Q: What does r²SCAN give for lanthanum iron rhodium phosphide (LaFeRhP2) (space group I-4m2)?
A: The formation energy is -1.0 eV per atom.

Q: What does r²SCAN give for calcium lutetium gallium oxide (CaLuGaO4) (space group Pnma)?
A: The formation energy is -3.1 eV per atom.

Task: estimate the r²SCAN+rVV10 result for C11H11NO3S2 (space group P-1).
Answer: formation energy -0.1 eV per atom

Q: What does r²SCAN give for palladium zirconium sulfide (PdZr2S4) (space group Fd-3m)?
A: The formation energy is -1.5 eV per atom.

Q: What does r²SCAN give for the Ca-Au-Zn compound Ca2Au3Zn5 (space group P-4m2)?
A: The formation energy is -0.4 eV per atom.

Q: What does r²SCAN give for the Sr-La-Ag compound Sr3LaAg4 (space group P4/mmm)?
A: The formation energy is -0.2 eV per atom.

Q: What does r²SCAN give for the Mn-Cu-Zn compound MnCu3Zn12 (space group P4/mmm)?
A: The formation energy is -0.1 eV per atom.

Task: estimate the r²SCAN result for strontium palladium gallium silicide (Sr2Pd6GaSi) (space group C2/m).
Answer: formation energy -0.7 eV per atom

Task: estimate the r²SCAN result for the Nb-V-Fe compound NbVFe4 (space group F-43m).
Answer: formation energy 0.0 eV per atom

Q: What does r²SCAN give for yttrium scandium gold nitride (Y2ScAuN) (space group P4/mmm)?
A: The formation energy is -1.2 eV per atom.

Task: estimate the r²SCAN result for the Sc-Mg-Ni compound Sc3Mg2Ni2 (space group Cmmm).
Answer: formation energy -0.2 eV per atom

Q: What does r²SCAN give for ScZr2Zn6 (space group P6/mmm)?
A: The formation energy is -0.4 eV per atom.

Q: What does r²SCAN give for Pt3Ag5 (space group R-3m)?
A: The formation energy is 0.0 eV per atom.

Q: What does r²SCAN give for the Y-Fe-Al compound YFeAl4 (space group P2_1/m)?
A: The formation energy is -0.3 eV per atom.

Q: What does r²SCAN+U give for rubidium copper mercury fluoride (Rb2CuHgF6) (space group I4/mmm)?
A: The formation energy is -2.3 eV per atom.

Q: What does r²SCAN give for the Mg-In-Ga compound Mg4In3Ga2 (space group C2/m)?
A: The formation energy is -0.1 eV per atom.

Task: estimate the r²SCAN+U+rVV10 result for sodium thallium manganese bromide (NaTl2MnBr5) (space group Cmc2_1).
Answer: formation energy -1.2 eV per atom

Task: estimate the r²SCAN result for yttrium zirconium cobalt boride (YZrCo6B4) (space group Pmmm).
Answer: formation energy -0.4 eV per atom

Q: What does r²SCAN+U give for MgMnTeO6 (space group P-31c)?
A: The formation energy is -1.9 eV per atom.

Q: What does r²SCAN give for lanthanum gallium silicide (La2Ga3Si) (space group P-6m2)?
A: The formation energy is -0.8 eV per atom.

Q: What does r²SCAN+U+rVV10 give for FeBAs2O6 (space group C2/c)?
A: The formation energy is -1.6 eV per atom.

Task: estimate the r²SCAN+rVV10 result for C12H10BrNO (space group P-1).
Answer: formation energy 0.0 eV per atom

Task: estimate the r²SCAN+U+rVV10 result for sodium thallium manganese bromide (NaTlMnBr4) (space group P2_1/m).
Answer: formation energy -1.3 eV per atom

Q: What does r²SCAN give for the Ti-Mn-Co compound Ti2MnCo9 (space group R3m)?
A: The formation energy is 0.0 eV per atom.